Calculated properties

- tetragonal intermetallic TiPtAuLi (#119), lattice parameters set to TiPtAuCu values: WC (remark: doubtful: the average over energy may be far from the value at the Fermi level itself, and can even change the other way) average DOS within approximately ±0.2 eV of the Fermi level 0.500 states/eV per atom
- tetragonal strontium magnesium copper silicide (SrMgCuSi2) (#119): DFT (LDA) average DOS within approximately ±0.2 eV of the Fermi level 0.234 states/eV per atom
- trigonal strontium zinc germanide (SrZn2Ge2) (#164): WC average DOS within approximately ±0.2 eV of the Fermi level 0.497 states/eV per atom
- tetragonal zirconium niobium arsenide (ZrNbAs) (#139), (001) in-plane biaxial strain of +1.6%: AM05 average DOS within approximately ±0.2 eV of the Fermi level 0.530 states/eV per atom
- rhombohedral Ge3C (#160), uniaxial strain ε = -2.25% along [11-20]: GFN1-xTB (tight binding) average DOS within approximately ±0.2 eV of the Fermi level 0.141 states/eV per atom, strain energy 1.270 meV atom⁻¹, applied uniaxial stress (σ > 0 for tension) -0.773 GPa
- MoPt2Cu (Pmmm): DFT-r2SCAN average DOS within approximately ±0.2 eV of the Fermi level 0.703 states/eV per atom, average Fermi velocity 4.651 10⁵ m/s, unscreened plasma energy averaged over polarisation directions 6.024 eV, product of resistivity and electron mean free path, averaged over directions 8.073 10⁻¹⁶ Ω m²
- TaWSe3S (Pm), +1.5% biaxial strain in the (001) plane, other dimensions held: HSE06+D3(BJ) (remark: doubtful: the cells may differ in a second way, such as a distortion that only some of them made, so their differences needn't come from the stated change) average DOS within approximately ±0.2 eV of the Fermi level 0.349 states/eV per atom, strain energy 6.212 meV atom⁻¹
- cubic lithium cobalt silicide (LiCo2Si) (#225), lattice parameters set to LiRh2Si values: DFT-HSE06 average DOS within approximately ±0.2 eV of the Fermi level 0.311 states/eV per atom, degree of spin polarisation around E_F -26.71 %, maximum local spin moment 1.777 μB
- tetragonal intermetallic CaCuSn (#129): WC average DOS within approximately ±0.2 eV of the Fermi level 0.525 states/eV per atom
- hexagonal iridium oxide (IrO3) (#182): LDA+U average DOS within approximately ±0.2 eV of the Fermi level 0.620 states/eV per atom
- trigonal hafnium titanium oxide (HfTiO) (#156): DFT-PBEsol average DOS within approximately ±0.2 eV of the Fermi level 0.319 states/eV per atom, average Fermi velocity 4.577 10⁵ m/s
- CdCuTeF (P4/nmm): PBEsol+D3(BJ) average DOS within approximately ±0.2 eV of the Fermi level 0.247 states/eV per atom
- monoclinic Cu2ZnSnSe3Te (#8), under biaxial strain of +2.4% in the (001) plane, other dimensions fixed: DFT-PBEsol average DOS within approximately ±0.2 eV of the Fermi level 0.107 states/eV per atom, strain energy 10.87 meV atom⁻¹, average of the two in-plane principal stresses (tension taken as positive) 2.862 GPa
- ZrCoZn (Cmcm), +1.6% uniaxial strain along [001], other dimensions held: DFT (LDA) average DOS within approximately ±0.2 eV of the Fermi level 0.591 states/eV per atom, strain energy 2.800 meV atom⁻¹, applied uniaxial stress (σ > 0 for tension) 3.760 GPa
- tetragonal Lu2Pd2PBiO2 (#99): r2SCAN+D3(BJ)-ATM average DOS within approximately ±0.2 eV of the Fermi level 0.594 states/eV per atom
- cubic intermetallic Pt7Ni (#225): N12 average DOS within approximately ±0.2 eV of the Fermi level 1.729 states/eV per atom, degree of spin polarisation around E_F -24.42 %, maximum local spin moment 0.804 μB
- tetragonal intermetallic RuRh2Pt (#119), uniaxial strain ε = +1.5% along [001]: mBEEF average DOS within approximately ±0.2 eV of the Fermi level 1.105 states/eV per atom, average Fermi velocity 4.724 10⁵ m/s, strain energy 2.919 meV atom⁻¹, applied uniaxial stress (σ > 0 for tension) 5.188 GPa
- tetragonal intermetallic MgZrCu (#129): DFT-PBEsol average DOS within approximately ±0.2 eV of the Fermi level 0.458 states/eV per atom, Voigt–Reuss–Hill shear modulus 42.28 GPa, Young's modulus E in the Hill approximation 106.1 GPa, elastic constant C11 116.0 GPa, elastic constant C12 52.10 GPa, elastic constant C13 52.27 GPa
- tetragonal nickel palladium zinc arsenide (NiPdZn2As2) (#115), uniaxial strain ε = -0.75% along [100]: BEEF-vdW average DOS within approximately ±0.2 eV of the Fermi level 0.369 states/eV per atom, strain energy 0.091 meV atom⁻¹, applied uniaxial stress (σ > 0 for tension) -0.344 GPa
- tetragonal intermetallic Zr6WPt (#139), at 4.5 GPa: DFT-r2SCAN average DOS within approximately ±0.2 eV of the Fermi level 0.970 states/eV per atom
- tetragonal intermetallic Y4Au3Li (#123), (001) in-plane biaxial strain of -1.2%: DFT-HSE06 average DOS within approximately ±0.2 eV of the Fermi level 0.463 states/eV per atom, strain energy 3.201 meV atom⁻¹, average of the two in-plane principal stresses (tension taken as positive) -1.741 GPa
- tetragonal intermetallic Au5Ag (#123): DFT (LDA) average DOS within approximately ±0.2 eV of the Fermi level 0.302 states/eV per atom
- orthorhombic ordered CaMgAu2Al0.5Ga0.5 (#21), (010) in-plane biaxial strain of -3%: DFT-PBEsol (remark: doubtful) average DOS within approximately ±0.2 eV of the Fermi level 0.418 states/eV per atom
- Ta2NbN3 (Cm): DFT-r2SCAN average DOS within approximately ±0.2 eV of the Fermi level 0.034 states/eV per atom